{"formula": "ordered Sn0.125Ge0.6875Si0.1875", "sg": "Pm", "case": "Al incorporated on the Ge sublattice (Al_Ge) (site 1 of 11), 9.09% Al doping", "xc": "r2SCAN+SOC", "computed gap between filled and empty levels [eV]": 0.000}
{"formula": "BaScTe3", "sg": "C2/m", "case": "(110) surface, 11.0 Å film", "xc": "TASK", "ionization potential [eV]": 4.04}